Computed values

According to DFT-r2SCAN, a thin (10-10)-oriented layer of Cu1 Rh3 Ti2 (thickness ≈ 7 Å, indexed as {211} in the underlying cubic cell, Mn substituted for the outermost Cu) has an average DOS within approximately ±0.2 eV of the Fermi level of 0.718 states/eV per atom, a spin polarization near EF of -10.35 % and a largest atomic spin magnetic moment of 4.309 Bohr magnetons. At the DFT (LDA) level, the (010) surface of WMoGe4 [Cmmm] (16.4 Å film) shows an average DOS within approximately ±0.2 eV of the Fermi level of 0.601 states/eV per atom. At the r2SCAN+SOC level, the Al4 Ta1 Ti1 (010) surface [Cmcm] (18.2 Å slab) shows an average DOS within approximately ±0.2 eV of the Fermi level of 0.434 states/eV per atom. According to optB88-vdW, a thin (0001)-oriented layer of Cu2 Ir1 Mg4 (around 14 Å in thickness, indices relative to the ordered structure's axes, outermost Mg exchanged for Cd) has an average DOS within approximately ±0.2 eV of the Fermi level of 0.523 states/eV per atom. At the DFT-r2SCAN level, the Cu1 Mn4 Ti5 (110) surface [P4/mmm] (8.4 Å slab) (remark: doubtful) shows an average DOS within approximately ±0.2 eV of the Fermi level of 0.837 states/eV per atom, a spin polarization near EF of -42.94 % and a largest atomic spin magnetic moment of 3.413 Bohr magnetons. According to DFT-HSE06, the Cu4 Pd5 (110) surface [I4/mmm] (22.7 Å slab) has an average DOS within approximately ±0.2 eV of the Fermi level of 0.379 states/eV per atom. According to HISS, In1 Rh2 Ta2 [I4/mmm] has an average DOS within approximately ±0.2 eV of the Fermi level of 0.431 states/eV per atom. At the DFT-PBEsol level, the Pd5 Sn1 (10-10) surface [R32] (5.5 Å slab) shows an average DOS within approximately ±0.2 eV of the Fermi level of 1.240 states/eV per atom. At the MGGAC level, the Al3 Hf3 Ir1 Si2 (10-10) surface [P-62m] (11.3 Å slab) shows an average DOS within approximately ±0.2 eV of the Fermi level of 0.437 states/eV per atom. According to DFT-r2SCAN, the (110) surface of FeCoAl2 [Fm-3m] (4.0 Å film) has an average DOS within approximately ±0.2 eV of the Fermi level of 0.688 states/eV per atom, a spin polarization near EF of -52.29 % and a largest atomic spin magnetic moment of 2.757 Bohr magnetons. According to TM, the Au6 Cu3 Ga2 (100) surface [P-1] (13.7 Å slab) (remark: doubtful: the cells may differ in a second way, such as a distortion that only some of them made, so their differences needn't come from the stated change) has an average DOS within approximately ±0.2 eV of the Fermi level of 0.351 states/eV per atom. According to PBEsol+SOC, Mn2AsSb [P-6m2] has an average DOS within approximately ±0.2 eV of the Fermi level of 0.631 states/eV per atom, a largest atomic spin magnetic moment of 3.360 Bohr magnetons and a maximum absolute m_orb over all atomic sites of 0.039 Bohr magnetons. At the DFT-PBEsol level, Al3 Rh1 Ru2 [P4/mmm] shows an average DOS within approximately ±0.2 eV of the Fermi level of 0.642 states/eV per atom. At the DFT-PBEsol level, the Pd1 Sn1 (10-10) surface [P63/mmc] (10.6 Å slab) shows an average DOS within approximately ±0.2 eV of the Fermi level of 0.483 states/eV per atom. At the DFT-HSE06 level, Ni8 P1 [I4/mmm] shows an average DOS within approximately ±0.2 eV of the Fermi level of 0.368 states/eV per atom, a spin polarization near EF of -34.80 % and a largest atomic spin magnetic moment of 0.774 Bohr magnetons. According to vdW-DF3-opt2, a thin (100)-oriented layer of Ca1 Pd2 Sn1 (around 8 Å in thickness, indices relative to the ordered structure's axes, outermost Sn exchanged for Pb) has an average DOS within approximately ±0.2 eV of the Fermi level of 0.567 states/eV per atom. According to DFT-HSE06, the Cu1 Hf1 Rh1 Zn1 (110) surface [F-43m] (10.9 Å slab) has an average DOS within approximately ±0.2 eV of the Fermi level of 0.553 states/eV per atom. At the DFT-PBEsol level, the Si2 V3 (100) surface [P4/mbm] (9.5 Å slab) shows an average DOS within approximately ±0.2 eV of the Fermi level of 0.839 states/eV per atom. At the DFT-HSE06 level, the Pt5 Rh1 (110) surface [P4/mmm] (5.8 Å slab) shows an average DOS within approximately ±0.2 eV of the Fermi level of 0.956 states/eV per atom. At the GAM level, the Ba2 Cu1 P2 Pd1 (11-20) surface [P-6m2] (4.2 Å slab) shows an average DOS within approximately ±0.2 eV of the Fermi level of 0.507 states/eV per atom. At the MS-B86bl level, Al1 Mn1 Si1 [P4/nmm] shows an average DOS within approximately ±0.2 eV of the Fermi level of 0.309 states/eV per atom, a spin polarization near EF of -45.51 % and a largest atomic spin magnetic moment of 1.779 Bohr magnetons. According to optB88-vdW, the (101) surface of La3Ta2N6 [I4/mmm] (4.0 Å film) has an average DOS within approximately ±0.2 eV of the Fermi level of 0.458 states/eV per atom. According to DFT-r2SCAN, the Ca1 Ga3 Ru2 (110) surface [Cmcm] (6.0 Å slab) has an average DOS within approximately ±0.2 eV of the Fermi level of 0.633 states/eV per atom. At the DFT (LDA) level, Cu3 Sb1 Te4 [I-42m] shows an average DOS within approximately ±0.2 eV of the Fermi level of 0.384 states/eV per atom.